Computed values

[r2SCAN+U] NiInGaO4 (Imma): electron density of states mass = 0.26 m_e, effective density of conduction states at 300 K = 3.3e+18 per cm³, distance to the next conduction band of its spin = 1.72 eV, hole mass = 2.1 m_e, hole density of states mass = 5.1 m_e, effective density of valence states at 300 K = 2.9e+20 per cm³